Computed values

Q: What does r2SCAN give for Ge2SnSi3C6 in P1?
A: The electron effective mass is 0.34 m0.

Task: estimate the PBEsol result for BaAl2Se2Te2 in Cccm.
Answer: electron effective mass 0.39 m0

Task: estimate the rev-vdW-DF2 result for a sheet of NaCN4H3O in Pmma (2 layers) (remark: doubtful).
Answer: electron effective mass 4.78 m0

Task: estimate the BLYP result for CsCNSe in Pnma.
Answer: electron effective mass 0.56 m0

Q: What does HSE06 give for K2PbSeTe in P2_1/m?
A: The electron effective mass is 0.38 m0.

Q: What does PBEsol give for MgGa2GeN4 in Pmm2?
A: The electron effective mass is 0.18 m0.

Q: What does HSE06+D3 give for CaCdI4 in C2/m?
A: The electron effective mass is 0.34 m0.

Experimentally, KTaO3 (perovskite, Pm-3m) has an electron mass of 0.8 m_e (density-of-states, Seebeck coefficient).
Task: estimate the GLLB-SC result for potassium tantalate in Amm2.
Answer: electron effective mass 0.52 m0

Task: estimate the rev-vdW-DF2 result for a 2D form of ordered GaTe0.5S0.5 in P-3m1 (number of layers: 2).
Answer: electron effective mass 0.14 m0

Task: estimate the rVV10 result for In2Al5GaSe4S4 in Cm (remark: doubtful).
Answer: electron effective mass 0.49 m0

Task: estimate the PBEsol+D3(BJ) result for SbTeCl in P3m1.
Answer: electron effective mass 0.16 m0

Task: estimate the r2SCAN result for Ir2SbAsTe2 in P2_1.
Answer: electron effective mass 0.79 m0

Q: What does r2SCAN+D4 give for tricalcium aluminate in I4/mmm?
A: The electron effective mass is 0.62 m0.

Q: What does LDA+U give for Ca2ZnO3 in Immm?
A: The electron effective mass is 0.37 m0.

Task: estimate the r2SCAN result for YScN2 in I41/amd.
Answer: electron effective mass 0.22 m0

Task: estimate the rVV10 result for a 2D form of o-silicon diphosphide in Pnma (1-layer-thick film).
Answer: electron effective mass 0.26 m0

Task: estimate the BLYP result for SrMg2F6 in P-31m.
Answer: electron effective mass 0.54 m0

Q: What does r2SCAN+rVV10 give for lutetium pyrosilicate in P2_1/c?
A: The electron effective mass is 0.46 m0.

Q: What does r2SCAN+D3(BJ) give for SrPtPoO6 in P312?
A: The electron effective mass is 1.02 m0.

Task: estimate the r2SCAN+rVV10 result for a sheet of WMoS2Se2 in Pmc21 (1 layer).
Answer: electron effective mass 0.41 m0

Task: estimate the HISS+SOC result for HgTl4S2 in P-1 (remark: doubtful).
Answer: electron effective mass 0.22 m0

Task: estimate the mBJ result for CsLiCdO2 in C2/m.
Answer: electron effective mass 0.44 m0

Q: What does HSE06 give for Na2ZnSnS4 in I-42m?
A: The electron effective mass is 0.28 m0.

Task: estimate the SOGGA result for ordered Hf0.5Zr0.5Si0.5Ge0.5O4 in I-4m2 (remark: doubtful).
Answer: electron effective mass 0.73 m0

Task: estimate the HLE16 result for ordered CuIn0.25Ga0.25Al0.5S2 in Amm2.
Answer: electron effective mass 0.34 m0

Q: What does rev-vdW-DF2 give for SnPbGeBr6 in P312?
A: The electron effective mass is 0.37 m0.

Q: What does r2SCAN give for ordered ThPbI0.5Br5.5 in P1 (remark: doubtful)?
A: The electron effective mass is 1.28 m0.

Task: estimate the r2SCAN result for LiCuAg2ZrSe4 in P-42m.
Answer: electron effective mass 0.30 m0

Task: estimate the HSE06+D3 result for a 2D form of Hf2ZrS3Se3 in P31m (1-layer-thick film).
Answer: electron effective mass 0.40 m0

Task: estimate the SG4 result for FrLiZnPo2 in I-4m2.
Answer: electron effective mass 0.06 m0

Q: What does r2SCAN give for ordered BeCdS0.5Te1.5 in Pmm2?
A: The electron effective mass is 0.20 m0.

Task: estimate the LDA result for Hf2Zr2SnS10 in C2/m.
Answer: electron effective mass 0.56 m0